Computed values

amorphous MoO3 with 4.1 OH per nm² (a model of molybdenum's native oxide), reaction Hf(NMe2)4 → Hf(NMe2)3* + NMe2* (Hf(NMe2)4 = tetrakis(dimethylamido)hafnium) at a full inhibitor layer of aniline (bound by aniline + OH* → C6H6N* + H2O; 2.7 per nm²), 1.46 nm² cell, gas at 10 Pa by transition-state theory on r2SCAN+rVV10 (remark: not checked against measurements; a structure isn't fully relaxed; from a constrained structure, not a true saddle; one patch of a glass that a learned potential made; the product can fall back, so it assumes a further step that takes 1 s; with estimated vibrations) → log₁₀ of the net reaction rate per surface site (s⁻¹) at 150 °C, side reactions ignored -2.2, log₁₀ of the net reaction rate per surface site (s⁻¹) at 250 °C, side reactions ignored -1.7, log₁₀ of the net reaction rate per surface site (s⁻¹) at 350 °C, side reactions ignored -3.2
bare Ru(0001), reaction Ru(EtCp)2 → C14H17Ru* + H* (by C-H scission; Ru(EtCp)2 = bis(ethylcyclopentadienyl)ruthenium) at a full inhibitor layer of isopropanol (bound by iPrOH → C3H7O* + ½ H2; 3.8 per nm²), less one molecule per cell,, 1.57 nm² cell, gas at 10 Pa by transition-state theory on rev-vdW-DF2//r2SCAN+rVV10 (remark: not checked against measurements; a lower path may exist; assumes that the H is carried off; the inhibitors move aside, over an unknown barrier; the top may be a constrained point on the way into the layer; with estimated vibrations) → log₁₀ of the net reaction rate per surface site (s⁻¹) at 150 °C, side reactions ignored -9.3, log₁₀ of the net reaction rate per surface site (s⁻¹) at 250 °C, side reactions ignored -7.9, log₁₀ of the net reaction rate per surface site (s⁻¹) at 350 °C, side reactions ignored -6.8
SiO₂ (amorphous, 4.1 surface F per nm²), reaction F* + SiMe3(NMe2) → NMe2* + SiMe3F (SiMe3(NMe2) = (dimethylamino)trimethylsilane), 1.45 nm² slab cell, gas phase at 10 Pa by transition-state theory on optB88-vdW//r2SCAN+rVV10 (remark: r2SCAN+rVV10 missed its lab check on sticking probabilities; one patch of a glass that a learned potential made; the slab has a lower form; with estimated vibrations) → log₁₀ of the net reaction rate per surface site (s⁻¹) at 150 °C, side reactions ignored -8.3, log₁₀ of the net reaction rate per surface site (s⁻¹) at 250 °C, side reactions ignored -7.4, log₁₀ of the net reaction rate per surface site (s⁻¹) at 350 °C, side reactions ignored -6.7, log₁₀ of the net reaction rate per surface site (s⁻¹) at 450 °C, side reactions ignored -6.2
bare TiN(100), reaction MoO2Cl2 → MoO2Cl* + Cl* at a full inhibitor layer of butanal (bound by butanal → C4H7O* + ½ H2; 5.6 per nm²), 1.78 nm² cell, gas at 10 Pa by transition-state theory on r2SCAN+rVV10 (remark: not checked against measurements; from a constrained structure, not a true saddle; the product can fall back, so it assumes a further step that takes 1 s; the top may be a constrained point on the way into the layer; with estimated vibrations) → log₁₀ of the net reaction rate per surface site (s⁻¹) at 250 °C, side reactions ignored -5.4, log₁₀ of the net reaction rate per surface site (s⁻¹) at 400 °C, side reactions ignored -7.4, log₁₀ of the net reaction rate per surface site (s⁻¹) at 550 °C, side reactions ignored -8.6